Calculated properties

With r2SCAN, we obtain for Ti2Pd2Au3 (space group C2/m, #12) a color coordinate L* of 79, a CIE a* of -1, a b* (CIELAB color) of 3 and a C* of 3.
With r2SCAN, we obtain for DyPtAl (space group Pnma) a color coordinate L* of 77, a CIE a* of 5, a b* (CIELAB color) of 1 and a C* of 5.
With r2SCAN, we obtain for Y2IrAgAl4 (space group Amm2, #38) a color coordinate L* of 78, a CIE a* of 2, a b* (CIELAB color) of 6 and a C* of 6.
With r2SCAN, we obtain for CrCoPt2 (space group I4/mmm) a color coordinate L* of 84, a CIE a* of 1, a b* (CIELAB color) of 6 and a C* of 6.
With r2SCAN, we obtain for La2Cu7Al3 (space group P2/m) a color coordinate L* of 76, a CIE a* of 5, a b* (CIELAB color) of -1 and a C* of 5.
Calculations on BaCu2Si (space group Pmmn, #59) with r2SCAN yield a color coordinate L* of 77, a CIE a* of 0.00, a b* (CIELAB color) of 11 and a C* of 11.
Calculations on SrSn5 (space group Immm, #71) with r2SCAN yield a color coordinate L* of 89, a CIE a* of 1, a b* (CIELAB color) of 2 and a C* of 2.
Calculations on La2Pd6Cu (space group C2/m, #12) with r2SCAN yield a color coordinate L* of 76, a CIE a* of 0.00, a b* (CIELAB color) of 2 and a C* of 2.
Calculations on SrAgGa4 (space group Cmcm, #63) with r2SCAN yield a color coordinate L* of 89, a CIE a* of -1, a b* (CIELAB color) of 3 and a C* of 3.
Calculations on Mg6Ag5Zn (space group P2/m, #10) with r2SCAN yield a color coordinate L* of 92, a CIE a* of -2, a b* (CIELAB color) of -2 and a C* of 3.
Calculations on Y5Al3 (space group I4/mcm) with r2SCAN yield a color coordinate L* of 77, a CIE a* of 2, a b* (CIELAB color) of 4 and a C* of 4.
With r2SCAN, we obtain for Pt2In2Ga (space group Immm, #71) a color coordinate L* of 79, a CIE a* of 0.00, a b* (CIELAB color) of 6 and a C* of 6.
With r2SCAN, we obtain for CrRh2Ir (space group P4/mmm) a color coordinate L* of 88, a CIE a* of 0.00, a b* (CIELAB color) of 2 and a C* of 2.
With r2SCAN, we obtain for Ti3MoAu (space group Cmcm, #63) a color coordinate L* of 83, a CIE a* of -1, a b* (CIELAB color) of 2 and a C* of 2.
Calculations on MgIrSb (space group Pnma) with r2SCAN yield a color coordinate L* of 72, a CIE a* of -1, a b* (CIELAB color) of -1 and a C* of 1.
Calculations on Cu5Zn3 (space group P4/mmm) with r2SCAN yield a color coordinate L* of 95, a CIE a* of -5, a b* (CIELAB color) of 34 and a C* of 34.